Computed values

| Formula | Space group | System | Theory | Result |
|---|---|---|---|---|
| 2H-NbLiS2 | - | - | r2SCAN | density 4.29 g/cm³; energy above competing phases -61 meV/atom; cohesive energy 4.98 eV/atom |
| Y2GeTe7 | Cmm2 | - | vdW-DF-cx | density 6.52 g/cm³; energy above competing phases 42 meV/atom; states at Fermi level 0.28 per eV per atom |
| Sn17Ge2 | P1 | non-spin-polarized | r2SCAN | density 5.29 g/cm³; cohesive energy 3.15 eV/atom |
| Sm3O3(PO4) | C2/m | - | r2SCAN | density 6.11 g/cm³; energy above competing phases -24 meV/atom |
| Cr20O29S | C2 | - | r²SCAN+U | density 5.14 g/cm³; energy above competing phases 42 meV/atom |
| SrNiO3 | C2/c | - | rev-vdW-DF2 | density 5.55 g/cm³; energy above competing phases 43 meV/atom |
| Hg2Mg | P6222 | - | r2SCAN | density 10.73 g/cm³; energy above competing phases 20 meV/atom; cohesive energy 1.01 eV/atom; states at Fermi level 0.33 per eV per atom |
| ULi4O3NF | Cm | - | r2SCAN | density 5.54 g/cm³; cohesive energy 5.06 eV/atom |
| Ba4SrFeSb2O12 | I4/mmm | - | r²SCAN+U | density 6.41 g/cm³; energy above competing phases 34 meV/atom |
| Os3Tc2C | P63/mmc | - | r2SCAN | density 16.95 g/cm³; energy above competing phases 233 meV/atom; cohesive energy 7.26 eV/atom; states at Fermi level 0.74 per eV per atom |
| ZnBeO2 | I-42d | - | r2SCAN | density 4.93 g/cm³; energy above competing phases 43 meV/atom; cohesive energy 5.00 eV/atom |
| CdAg2GeTe4 | I-4 | - | r²SCAN+rVV10 | density 5.97 g/cm³; energy above competing phases 6 meV/atom; cohesive energy 2.89 eV/atom |
| TiGaCuO4 | C2/m | non-spin-polarized | r²SCAN+U | density 5.24 g/cm³ |
| Ta7B8S8 | P3m1 | - | r2SCAN | density 7.92 g/cm³; cohesive energy 6.44 eV/atom; states at Fermi level 0.127 per eV per atom |
| GaPtMn | F-43m | - | r2SCAN | density 10.01 g/cm³; energy above competing phases 107 meV/atom; cohesive energy 4.47 eV/atom; states at Fermi level 0.43 per eV per atom |
| V2TaO6 | P41 | - | r²SCAN+U | density 6.57 g/cm³; energy above competing phases 6 meV/atom |